Pca2₁ Hf0.5Zr0.5O2 with Ge on 3.12% and Ce on 3.12% of the cation sites, stress-free, Hf15Zr15GeCeO64 SQS supercell, one configuration
functional: r²SCAN+rVV10
remark: not checked against measurements
average ion-clamped dielectric constant ε_∞: 4.95

Ho-doped polar orthorhombic ZrO2 (Pca2₁) with Ho on 12.5% of cation sites and charge-compensating vacancies on 3.12% of O sites, stress-free, Zr28Ho4O62 SQS supercell, one configuration
functional: DFT-LDA
remark: not checked against measurements; a more distorted form of the stress-free polar phase is lower
average ion-clamped dielectric constant ε_∞: 5.29

HfO2:Y (Pca2₁, Y on 12.5% of cation sites, 3.12% of O sites vacant for charge balance), dopants filling adjacent (010) cation planes in turn, Hf28Y4O62 cell at its equilibrium lattice parameters
functional: HSE06 hybrid DFT
remark: not checked against measurements
average ion-clamped dielectric constant ε_∞: 4.29

Hf0.5Zr0.5O2 in the polar orthorhombic Pca2_1 structure with Se substituted on 1.56% of the anion sites, stress-free, Hf16Zr16O63Se SQS supercell, one configuration
functional: r2SCAN meta-GGA
remark: not checked against measurements
average ion-clamped dielectric constant ε_∞: 5.01

tetragonal (P42/nmc) phase of Hf0.75Zr0.25O2 doped with Ba on 6.25% of cation sites, with 3.12% of the O sites vacant for charge compensation, stress-free, Hf23Zr7Ba2O62 SQS supercell, one configuration
functional: r²SCAN+rVV10
remark: not checked against measurements; the tetragonal cell is distorted, and is tetragonal only on average
average ion-clamped dielectric constant ε_∞: 4.74

tetragonal (P42/nmc) phase of Hf0.75Zr0.25O2 doped with Sc on 12.5% of cation sites, with 3.12% of the O sites vacant for charge compensation, stress-free, Hf21Zr7Sc4O62 SQS supercell, one configuration
functional: HSE06 hybrid DFT
remark: not checked against measurements; the tetragonal cell is distorted, and is tetragonal only on average
average ion-clamped dielectric constant ε_∞: 4.44

Pca2₁ HfO2 with Sc on 6.25% and P on 6.25% of the cation sites, stress-free, Hf28Sc2P2O64 SQS supercell, one configuration
functional: r²SCAN+rVV10
remark: not checked against measurements
average ion-clamped dielectric constant ε_∞: 4.60

ZrO2 in the tetragonal P42/nmc phase with 6.25% yttrium and 3.12% tungsten substitution on the cation sublattice, stress-free, Zr29Y2WO64 SQS supercell, one configuration
functional: DFT (PBEsol)
remark: not checked against measurements
average ion-clamped dielectric constant ε_∞: 5.55